Computed values

| Formula | Symmetry | Method | Remark | Heat of formation [eV per atom] |
|---|---|---|---|---|
| Mg₆AuGa | I4/mmm | HSE06 | doubtful: it includes the strain energy of another functional's geometry | -0.17 |
| SiGe3N4O2 | P1 | LDA | doubtful: it includes the strain energy of another functional's geometry | -1.04 |
| La₂Rh₄ZnIn₅ | Cmmm | SG4 | doubtful: it includes the strain energy of another functional's geometry | -0.46 |
| TaNbW8Mo2 | P-1 | HSE06 | - | -0.07 |
| Ge3Si2C3 | Fmm2 | MACE-MPA-0 (machine-learned potential) | - | 0.30 |
| Na₂NiO₂ | R3̄m | GGA-PBEsol | - | -0.90 |
| Sr₃PbO₄ | Pm3̄m | HSE06 | - | -2.30 |
| Lu2SbO2 | I4/mmm | GGA-PBEsol | - | -2.70 |